When W2C (hexagonal) is measured, the band gap is 0 eV (a metal, no gap). With HSE12s, we obtain for W2C in I4/mcm a calculated band gap of 0.00 eV.
With hybrid DFT (HSE06), we obtain for YScInN3 in P3m1 (-1% biaxial strain in the (0001) plane) a calculated band gap of 2.11 eV.